Computed values

Q: What does PBE+D3(BJ) give for bromine at the sulfur position in 2H-TaS2 (1 of 16 replaced)?
A: The lattice constant a is 3.307 Å, the lattice constant c is 12.15 Å, the mean distance from the doped site to its 3 nearest neighbours is 2.685 Å and the change in volume per atom is 1.389 %.

Task: estimate the r2SCAN result for Y substituting for Sc in half-Heusler ScAuSn (space group F-43m) (12.5% Y).
Answer: lattice constant a 6.495 Å, mean distance from the doped site to its 4 nearest neighbours 2.870 Å and change in volume per atom 1.432 %

Q: What does PBE give for Zn2Mg2S3Te (space group Amm2)?
A: The lattice constant a is 4.051 Å, the lattice constant b is 8.191 Å and the lattice constant c is 11.55 Å.

Task: estimate the PBE result for Na2SeO (space group P4/mmm).
Answer: lattice constant a 2.916 Å, lattice constant c 7.789 Å, density 3.534 g/cm³, mean distance to the nearest neighbour 2.551 Å and shortest distance between two atoms 2.429 Å